Computed values

PBEsol run on Ca₂EuIn₃La₃Zn₃ [Imm2, no. 44] finished: mean interatomic distance between europium and its 8 nearest neighbouring atoms = 3.318 angstrom